| Formula | Space group | System | Theory | Result |
|---|---|---|---|---|
| C15 ZrCo2 | Fd-3m | Nb substituting for Zr, 25% Nb | r2SCAN meta-GGA | unit-cell parameter a 6.798 angstrom; average distance from the dopant site to its 16 nearest neighbors 2.830 angstrom; change in cell volume per atom -1.777 % |
| beta-YDS | - | In_{Si}, 1 in 6 | DFT (PBEsol) | unit-cell parameter a 6.816 angstrom; cell length b 9.155 angstrom; c-axis lattice parameter 4.883 angstrom; average distance from the dopant site to its 4 nearest neighbors 2.010 angstrom; change in cell volume per atom 4.388 % |